{"compound": "a-InGaZnO4 (cooling rate 3 K/ps)", "system": "O atom (bonded to 2 In, 1 Ga and 1 Zn; 3.03 Å from the defect) at interstitial H (charge -1; as H on metal; nearest metals Zn at 1.5 Å, Ga at 2.5 Å, Ga at 2.7 Å, In at 2.9 Å and Ga at 3.0 Å)", "method": "r²SCAN", "remark": "such values missed their lab check; a learned potential made the glass; usually not the lowest form at this charge; includes a lasting rearrangement of the glass", "quadrupole coupling C_Q of ¹⁷O [MHz]": 2.65, "field-gradient asymmetry η": 0.87}